Computed values

| compound | symmetry | method | remark | formation energy [eV/atom] |
|---|---|---|---|---|
| monoclinic Sn3Zn3Pt4 | P2/m | PET-OMAD-S (machine-learned potential) | - | -0.43 |
| tetragonal Al4Cu3Ti7 | P4mm | PBE | - | -0.27 |
| tetragonal B7N6P | I-4m2 | SevenNet-l3i5 (machine-learned potential) | - | -1.01 |
| orthorhombic Cd4CoPr | Pmma | PBE | - | -0.11 |
| tetragonal FeCr2Ti2Sb2 | I4/m | PBE | - | -0.14 |
| Sc2Ga2SbN5 | I-4m2 | PBEsol | - | -0.64 |
| Gd2Ni21C6 | Fm-3m | PBE+U | - | 0.07 |
| trigonal LaMgKH6 | P3m1 | rSCAN | doubtful: it includes the strain energy of another functional's geometry | -0.44 |